Calculated properties

ωB97M-V//ωB97X-D3(BJ) run on gas-phase dissociative ionization e⁻ + CH2FCH=CH2 → allyl + F⁺ + 2 e⁻, parent molecule: 3-fluoropropene, allyl: allyl radical finished: Eth (thermochemical, 0 K) = 21.60 eV